Computed values

r²SCAN+rVV10 run on α-cristobalite SiO₂(101) with 4.9 single Si-OH groups per nm², reaction O-Co(C5H5)* + HCOOH → O-Co(O2CH)* + CpH (co-reactant's ligand exchange; following O-H* + CoCp2 → O-Co(C5H5)* + CpH; the grafted Co is bonded to one O and one OH of the surface), lateral cell area of 1.63 nm² (remark: this method missed its lab check on barriers; a lower path may exist; a spin crossing wasn't calculated; the reference surface isn't in its lowest form) finished: reverse barrier (from the adsorbed products) = 0.17 eV
r²SCAN+rVV10 run on bare Ir(111), reaction Ru(EtCp)2 → C14H17Ru* + H* (dissociative adsorption), 1.02 nm² cell (remark: this method missed its lab check on barriers; a lower path may exist; other bonds change too; the product has a lower form) finished: reverse barrier = 0.65 eV
RPBE run on gallium dangling bond back-bonded to three arsenic atoms near the interface of Al₂O₃ with the (110) surface of In₀.₅Ga₀.₅As, 1.2 Å into the In0.5Ga0.5As from interface 1, the upper (110) face of In0.5Ga0.5As against Al2O3, total charge 0, reaction: Ga-H + H2O → Ga-OH + H2 (remark: one path at one site in one model; the products have a lower arrangement; not checked against measurements) finished: reverse barrier = 0.80 eV, reaction energy (final less initial state) = -0.03 eV
HSE06-D3(BJ)//r²SCAN+rVV10 run on clean AlN(10-10), reaction GaCl3(g) → GaCl2* + Cl* (dissociative adsorption; GaCl2 goes to the N atom and Cl to the Al atom) at two bonded surface atoms (bare Al and bare N), 1.23 nm² cell (remark: r2SCAN+rVV10 missed its lab check on barriers; a higher saddle may lie on the way; the saddle covers only a later part of the step; the saddle covers only part of the step; the saddle may be that of another motion) finished: reverse barrier = 0.25 eV
rev-vdW-DF2//r²SCAN+rVV10 run on otherwise clean Si₀.₅Ge₀.₅(001)-(2×1) coherently strained to Si (−2.0% strain), reaction Si2H5* → SiH2* + SiH3* (decomposition of an adsorbed fragment; the group's SiH3 moves to a surface Si atom that is two bonds from its site, and its Si atom bonds to a surface Ge atom that is two bonds from its site) at the two atoms of one dimer (Si-Si2H5 and Si-H), lateral cell area of 2.36 nm² (remark: r2SCAN+rVV10 missed its lab check on barriers; a lower path may exist; one random arrangement of the alloy; other bonds change too; the product isn't quite the equation's; the reference surface isn't in its lowest form) finished: reverse barrier = 0.22 eV
DFT-HSE06 run on a Si dangling bond (backed by three O) near the interface of SiO2 on Si0.5Ge0.5(001) strained to Si, 3.6 Å into the amorphous SiO2 from interface 2, total charge 0, reaction: Si-Cl + H2O → Si-OH + HCl (remark: one path at one site in one model; not checked against measurements) finished: reverse barrier = 1.34 eV
rev-vdW-DF2//r²SCAN+rVV10 run on (2×1)-reconstructed Si(100) surface with each dimer atom capped by a single Br, etch step (*Si)2(*SiBr)SiBr + H2O(g) → (*Si)2(*SiBr)Si(OH) + HBr(g) (H2O replacing Br), 1.18 nm² slab model (remark: r2SCAN+rVV10 missed its lab check on barriers; a higher saddle may lie on the way; the saddle covers only a later part of the step; the saddle covers only part of the step; the saddle may be that of another motion) finished: reverse barrier (from the adsorbed products) = 0.65 eV
r²SCAN+rVV10 run on clean monoclinic HfO₂(1̄11), reaction Sn(NMe2)4 → Sn(NMe2)3* + NMe2* (dissociative adsorption), lateral cell area of 1.31 nm² (remark: this method missed its lab check on barriers; a higher saddle may lie on the way; a lower path may exist; crowded by its periodic images; the saddle covers only a later part of the step; the saddle covers only part of the step) finished: reverse barrier = 0.07 eV
HSE06-D3(BJ)//r²SCAN+rVV10 run on otherwise bare GaN(101̄0), reaction SiH4(g) + NH2* → NH(SiH3)* + H2(g) (exchange with a surface group; the molecule's Si atom gives one of its own H atoms to the leaving group, and takes the surface's) at a surface Ga atom, neighbouring N capped by H, 1.32 nm² simulation cell (remark: not checked against measurements; a higher saddle may lie on the way; other bonds change too; the reference surface relaxed to a lower form; the saddle covers only a later part of the step; the saddle covers only part of the step; the surface rearranged as it relaxed) finished: reverse barrier (from the adsorbed products) = 1.98 eV
RPBE run on Ga dangling bond with two As and one O back-bond near the Al₂O₃/Ga-terminated GaAs(001) interface, 0.8 Å into the GaAs from interface 1, the upper cation-terminated (001) face of GaAs against Al2O3, total charge 0, reaction: among the atoms of Ga-H + H′2, a step that breaks Al-H and H-H and forms Ga-H and H-H (remark: one path at one site in one model; a more direct path may be much lower; a doubtful saddle; no saddle lies above both ends; not checked against measurements) finished: reverse barrier = 0.96 eV
r²SCAN+rVV10 run on bare anatase TiO₂(001), etch step CHF3(g) → CF2 (near the surface, with no covalent bond to it) + F (on 1 Ti) + H (on 1 O), with the surface's Ti-O parted (CHF3 breaking its C-F bond), A = 1.28 nm² per surface cell (remark: not checked against measurements; a higher saddle may lie on the way; other bonds change too; the saddle covers only a later part of the step; the saddle covers only part of the step; the surface is metastable, as it has a lower form) finished: reverse barrier = 0.17 eV
HSE06-D3(BJ)//r²SCAN+rVV10 run on clean InAs(110), reaction Ti(NMe2)4 → Ti(NMe2)3* + NMe2* (dissociative adsorption), lateral cell area of 1.57 nm² (remark: r2SCAN+rVV10 missed its lab check on barriers; a higher saddle may lie on the way; the saddle covers only a later part of the step; the saddle covers only part of the step) finished: reverse barrier = 0.16 eV
RPBE//r²SCAN+rVV10 run on Ge(111) surface with each topmost Ge atom bonded to one H atom, etch step (*Ge)GeH3 + *Ge-H → *Ge + *Ge + GeH4(g) (GeH4 leaving, with a neighbour's H; once the site has reacted with 2 H2), 1.25 nm² slab model (remark: r2SCAN+rVV10 missed its lab check on barriers; may include the relief of strain in an etched pit) finished: reverse barrier (from the adsorbed products) = 0.83 eV
HSE06-D3(BJ)//r²SCAN+rVV10 run on otherwise H-terminated (111) face of diamond, reaction CH3* + H* → CH4(g) (recombinative desorption) at two neighbouring top atoms (C-CH3 and C-H), lateral cell size 0.88 nm² (remark: r2SCAN+rVV10 missed its lab check on barriers; a spin crossing wasn't calculated; a structure isn't fully relaxed) finished: reverse barrier (from the adsorbed products) = 0.67 eV
ωB97M-V//r²SCAN+rVV10 run on β-Si₃N₄(0001) with 6.0 surface NH₂ and 6.0 surface NH species per square nanometre, reaction N-MoF5* + N2H4 → N-MoF4(NHNH2)* + HF (co-reactant's ligand exchange; following N-H* + MoF6 → N-MoF5* + HF; the grafted Mo is bonded to one N of the surface; one surface proton has also moved), lateral cell area of 1.50 nm² (remark: r2SCAN+rVV10 missed its lab check on barriers; a higher saddle may lie on the way; its electronic state is in doubt; the saddle covers only a later part of the step; the saddle covers only part of the step) finished: reverse barrier (from the adsorbed products) = 0.55 eV
HSE06-D3(BJ)//r²SCAN+rVV10 run on GaAs(110) with one OH on each top Ga and one H on each top As, etch step *Ga + *OH + HCl(g) → *Ga-Cl + H2O(g) (HCl turning OH into H2O), A = 1.35 nm² per surface cell (remark: not checked against measurements; a higher saddle may lie on the way; the saddle covers only a later part of the step; the saddle covers only part of the step; the surface is metastable, as it has a lower form) finished: reverse barrier (from the adsorbed products) = 0.61 eV
DFT-r2SCAN run on silicon dangling bond with two O back-bonds and one Si back-bond near the SiO₂/Si(001) interface (model no. 2), 0.9 Å into the amorphous SiO2 from interface 1, total charge 0, reaction: Si-H → bare Si + H in a nearby bond (remark: one path at one site in one model; the climb out of an intermediate well exceeds this barrier; more than one step, with one saddle converged; the same calculation in HSE06 missed its lab check) finished: reverse barrier = 0.41 eV